Computed values

Crystal & Space group & Case & experiment & Theory & Remark & Result \\
\hline
RhTeBr & C2/m & two-dimensional crystal, 1 layer & - & PET-OMAD-S+D3(BJ) (machine-learned potential) & - & formation energy from the elements -0.31 eV atom⁻¹ \\
Ag$_{5}$Pt$_{2}$ & C2/m & - & - & EAM (force field) & without LO-TO splitting & highest phonon wavenumber at q = 0 (without LO–TO splitting) 185 cm⁻¹ \\
Ca$_{3}$STe$_{2}$ & P$\bar{3}$m1 & Li$_{i}^{×}$, 24-atom cell & - & r2SCAN50 & doubtful: the k-mesh, or the interpolation on it, may be too coarse & computed width of the largest electronic gap close to E$_{F}$ 3.502 eV \\
Mo$_{2}$WGe$_{4}$Si$_{2}$ & Fmm2 & C$_{Ge}$ (next to 4 Ge, 2 Mo, 1 Si and 3 W), 25% C & - & HSE06 hybrid DFT & - & density of states N(E) averaged over approximately E$_{F}$ ± 0.4 eV 0.283 states/eV per atom \\
InAlN2 & Cm & - & Al0.5In0.5N (alloy, wurtzite, P63mc): optical gap = 2.56 eV (film, sputtered on sapphire, degenerate n-type 10^20-10^21 cm-3, Burstein-Moss shifted) & rMS-RPBEl & - & computed width of the largest electronic gap close to E$_{F}$ 1.454 eV; computed gap between the highest occupied and lowest unoccupied levels 1.454 eV \\
Pd$_{4}$La$_{3}$Ca$_{3}$ & C2 & Li$_{Pd}$ (site 1 of 3), 1 in 12 & - & r2SCAN+SOC & - & density of states N(E) averaged over approximately E$_{F}$ ± 0.4 eV 0.761 states/eV per atom \\
(110)-oriented Sn$_{5}$Pd$_{2}$La$_{4}$ surface & C2/m & 12.9 Å film & - & r2SCAN+SOC & - & density of states N(E) averaged over approximately E$_{F}$ ± 0.2 eV 0.622 states/eV per atom \\
(100)-oriented WTa$_{2}$Zr$_{2}$C$_{5}$ surface & C2/m & 18.4 Å film & - & DFT (PBEsol) & - & WF 4.30 eV \\
CdLaCsTe$_{3}$ & Cmcm & Va$_{Cd}^{×}$, 36-atom cell & - & r2SCAN+rVV10 & - & computed width of the largest electronic gap close to E$_{F}$ 1.213 eV; computed gap between the highest occupied and lowest unoccupied levels 1.213 eV \\
Y11ErO18 & P31m & - & - & MS-PBEl & - & maximum local spin moment 2.887 μB \\
Pd$_{3}$Se$_{4}$ & C2/m & - & - & r2SCAN meta-GGA & - & unit cell dimension a 12.86 Å; unit-cell parameter b 3.834 Å; lattice constant c 6.393 Å; ρ$_{calc}$ 7.642 g/cm3; mean nearest-neighbour distance 2.547 Å; β (conventional cell) 118.9 degrees \\
(001)-oriented NaCl-type NpSb surface & - & 9.2 Å film & - & r2SCAN meta-GGA & - & surface energy γ 0.40 J/m² \\
La3AlTl3Sn2 & Cm & - & - & SevenNet-0 (machine-learned potential) & - & mean atomic volume 30.0 Å³/atom \\
Ba3Au & R-3m & (11-20) surface, 11.5 Å film & - & r2SCAN meta-GGA & - & density of states N(E) averaged over approximately E$_{F}$ ± 0.2 eV 1.226 states/eV per atom \\
V$_{2}$Ti$_{3}$CN$_{4}$ & I4mm & Va$_{V}^{×}$ (next to 6 N), 50-atom cell & - & DFT (PBEsol) & - & density of states N(E) averaged over approximately E$_{F}$ ± 0.4 eV 0.462 states/eV per atom \\
Nb$_{2}$Ta$_{5}$ & I4/mmm & - & - & SevenNet-l3i5 (machine-learned potential) & - & elastic stiffness constant C$_{44}$ 10.42 GPa; VRH Poisson's ratio 0.456; speed of sound (longitudinal, polycrystalline) 3.903 km s⁻¹; polycrystalline transverse sound velocity 1.109 km s⁻¹; Debye temperature (elastic) 142.7 K \\
CuGe$_{2}$P$_{3}$ & Cc & Va$_{P}^{×}$ (site 1 of 3), 36-atom cell, from the pure elements & - & PET-OMAD-S (machine-learned potential) & - & ΔE$_{f}$ 1.22 eV \\
InSb$_{3}$S$_{6}$ & Cmc2$_{1}$ & Sb$_{In}^{×}$, 40-atom cell & - & optB86b-vdW & - & computed width of the largest electronic gap close to E$_{F}$ 0.957 eV; computed gap between the highest occupied and lowest unoccupied levels 0.957 eV \\
Al$_{4}$NiPtRu$_{2}$ & R$\bar{3}$m & - & - & HSE03 & - & density of states N(E) averaged over approximately E$_{F}$ ± 0.2 eV 0.304 states/eV per atom \\
Cd3HgSe2Te2 & Pm & P substituting for Se (next to 3 Cd and 1 Hg), 1 in 8 & - & HSE06 hybrid DFT & - & substitutional energy 2.19 eV \\
Ga$_{2}$Zn$_{2}$Pt$_{2}$Mg & R$\bar{3}$m & H$_{i}^{×}$, 28-atom cell, from the pure elements & - & r2SCAN-L & doubtful: it includes the strain energy of another functional's geometry & ΔE$_{f}$ 0.81 eV \\
Bi$_{4}$SrBaS$_{12}$ & C2/m & - & - & HSE06 hybrid DFT & - & E$_{mix}$ (ref. BaBi$_{2}$S$_{6}$ and SrBi$_{2}$S$_{6}$, both P$\bar{3}$1m) 3.045 meV per atom \\
BiScPbSrO$_{6}$ & R3 & - & - & HSE06 hybrid DFT & - & computed band gap E$_{g}$ 2.95 eV \\
AlP & P4$_{2}$/mnm & - & - & PET-OMat-S (machine-learned potential) & - & mean atomic volume 21.9 Å³/atom \\